formula  system  functional  remark  result
Si₃₂C₁₆O₄₈H₃₂ model of organosilicate glass (SiCOH) in which one bridge in four is CH₂  one Xe atom  r2SCAN on r2SCAN+rVV10 geometries  not checked against measurements; the glass is a bond-switching model  activation energy for permeation, from the gas phase to the top of the easiest path through the glass (median of 5 cells) 1.81 eV; median of ETS − E_min for diffusion over 5 cells (TS: highest point of the easiest path through the glass, min: lowest-energy site) 1.66 eV
SiO₂ in non-crystalline form  one He atom, at one cell's bottleneck, in a ring of 7 Si and 7 O atoms, centred 2.29 Å from the nearest atom of the undisturbed glass, closest contact He to O 2.38 Å  PBE0-D3(BJ) on r2SCAN+rVV10 geometries  not checked against measurements; a learned potential made the glass  permeation barrier (highest point on the lowest-barrier path through the glass, relative to the free gas) 0.17 eV; percolation barrier for diffusion through the glass, measured from the deepest site 0.22 eV
porous low-k organosilicate glass (SiCOH) with two methyl groups per three Si atoms (simulated as Si₂₇C₁₈O₄₅H₅₄)  one N2 molecule, at one cell's bottleneck, centred 2.56 Å from the nearest atom of the undisturbed glass, closest contact N to H 2.81 Å  r2SCAN+rVV10  not checked against measurements; the glass is a bond-switching model; a lower path may be missing; the top is approximate, as no saddle converged  permeation barrier (highest point on the lowest-barrier path through the glass, relative to the free gas) -0.12 eV; percolation barrier for diffusion through the glass, measured from the deepest site 0.12 eV; ΔE_ZPE for the barrier to permeation 0.02 eV
low-k organosilicate glass (SiCOH) with a 1:3 CH3:Si ratio (Si₃₀C₁₀O₅₅H₃₀ supercell)  one N2 molecule  PBE0-D3(BJ) on r2SCAN+rVV10 geometries  not checked against measurements; the glass is a bond-switching model; in some cells what the saddle joins is unconfirmed, or the top is approximate, as no saddle converged, or the barrier is only a lower bound for its path  activation energy for permeation, from the gas phase to the top of the easiest path through the glass (median of 5 cells) 0.48 eV
amorphous SiO₂ (OH/Si = 1/6, modeled as Si₃₆O₇₅H₆)  one CH4 molecule, at one cell's bottleneck, in a ring of 10 Si and 10 O atoms, centred 2.37 Å from the nearest atom of the undisturbed glass, closest contact H to O 2.02 Å  r2SCAN+rVV10  not checked against measurements; the glass is a bond-switching model  permeation barrier (highest point on the lowest-barrier path through the glass, relative to the free gas) 0.76 eV; percolation barrier for diffusion through the glass, measured from the deepest site 1.11 eV; ΔE_ZPE for the barrier to permeation 0.11 eV
hydrogenated amorphous silicon carbonitride (a-SiCN:H, 21 at.% H, Si₄₆N₃₂C₂₆H₂₈ cell)  one Xe atom, at one cell's bottleneck, centred 2.21 Å from the nearest atom of the undisturbed glass, closest contact Xe to H 2.54 Å  r2SCAN on r2SCAN+rVV10 geometries  not checked against measurements; the glass is a bond-switching model; bonds of the glass change; the gas only turns or shifts at the saddle  permeation barrier (highest point on the lowest-barrier path through the glass, relative to the free gas) 4.90 eV
hydrogenated amorphous silicon carbonitride (a-SiCN:H, 39 at.% H, Si₃₆N₂₂C₂₈H₅₄ cell)  one Ar atom  r2SCAN on r2SCAN+rVV10 geometries  not checked against measurements; the glass is a bond-switching model; in some cells the top is approximate, as no saddle converged  activation energy for permeation, from the gas phase to the top of the easiest path through the glass (median of 5 cells) 0.82 eV; median of ETS − E_min for diffusion over 5 cells (TS: highest point of the easiest path through the glass, min: lowest-energy site) 0.76 eV
organosilica glass (SiCOH) with equimolar CH3 and Si (model composition Si₂₂C₂₂O₃₃H₆₆)  one H2O molecule, at one cell's bottleneck, centred 1.41 Å from the nearest atom of the undisturbed glass, closest contact H to O 2.10 Å  PBE0-D3(BJ) on r2SCAN+rVV10 geometries  not checked against measurements; the glass is a bond-switching model  permeation barrier (highest point on the lowest-barrier path through the glass, relative to the free gas) 0.13 eV; percolation barrier for diffusion through the glass, measured from the deepest site 0.54 eV
amorphous SiC:H dielectric whose H atomic fraction is 42% (represented by Si₄₀C₄₄H₆₀)  one He atom, at one cell's bottleneck, in a ring of 14 Si and 14 C atoms, centred 1.23 Å from the nearest atom of the undisturbed glass, closest contact He to H 1.78 Å  r2SCAN+rVV10  not checked against measurements; the glass is a bond-switching model  permeation barrier (highest point on the lowest-barrier path through the glass, relative to the free gas) 0.61 eV; percolation barrier for diffusion through the glass, measured from the deepest site 0.62 eV; ΔE_ZPE for the barrier to permeation 0.05 eV
amorphous silicon nitride with 20 at.% incorporated H (SiN:H, simulated as Si₄₄N₆₂H₂₆)  one Kr atom, at one cell's bottleneck, in a ring of 7 Si and 7 N atoms, centred 1.42 Å from the nearest atom of the undisturbed glass, closest contact Kr to H 2.19 Å  r2SCAN+rVV10  not checked against measurements; the glass is a bond-switching model; bonds of the glass change  permeation barrier (highest point on the lowest-barrier path through the glass, relative to the free gas) 4.64 eV; percolation barrier for diffusion through the glass, measured from the deepest site 4.19 eV; ΔE_ZPE for the barrier to permeation 0.03 eV
Si₄O₅N₂ in non-crystalline form  one CH4 molecule, at one cell's bottleneck, in a ring of 9 Si, 2 N and 7 O atoms, centred 1.94 Å from the nearest atom of the undisturbed glass, closest contact H to N 2.05 Å  r2SCAN+rVV10  not checked against measurements; a learned potential made the glass  permeation barrier (highest point on the lowest-barrier path through the glass, relative to the free gas) 2.86 eV; percolation barrier for diffusion through the glass, measured from the deepest site 2.77 eV; ΔE_ZPE for the barrier to permeation 0.19 eV
fluorosilicate glass (SiOF) with 7% F (modelled as Si36F8O68)  one Xe atom, at one cell's bottleneck, centred 2.28 Å from the nearest atom of the undisturbed glass, closest contact Xe to O 3.02 Å  PBE0-D3(BJ) on r2SCAN+rVV10 geometries  not checked against measurements; the glass is a bond-switching model  permeation barrier (highest point on the lowest-barrier path through the glass, relative to the free gas) 0.83 eV; percolation barrier for diffusion through the glass, measured from the deepest site 1.26 eV
silicon oxycarbide (amorphous, 9 at% C, 0 at% H, model formula Si₄₂C₁₀O₆₄)  one Ne atom, at one cell's bottleneck, in a ring of 14 Si, 1 C and 13 O atoms, centred 2.97 Å from the nearest atom of the undisturbed glass, closest contact Ne to O 2.97 Å  r2SCAN on r2SCAN+rVV10 geometries  not checked against measurements; the glass is a bond-switching model; the top is approximate, as no saddle converged  permeation barrier (highest point on the lowest-barrier path through the glass, relative to the free gas) -0.02 eV; percolation barrier for diffusion through the glass, measured from the deepest site 0.03 eV
amorphous SiOCN with 11% H (modelled as Si40O40N18C10H14)  one Ar atom  r2SCAN on r2SCAN+rVV10 geometries  not checked against measurements; the glass is a bond-switching model  activation energy for permeation, from the gas phase to the top of the easiest path through the glass (median of 5 cells) 1.26 eV; median of ETS − E_min for diffusion over 5 cells (TS: highest point of the easiest path through the glass, min: lowest-energy site) 1.35 eV
SiBCN (amorphous, 8 at% H, model formula Si₂₈B₂₄N₅₄C₈H₁₀)  one Kr atom  rev-vdW-DF2 on r2SCAN+rVV10 geometries  not checked against measurements; the glass is a bond-switching model  activation energy for permeation, from the gas phase to the top of the easiest path through the glass (median of 5 cells) 2.29 eV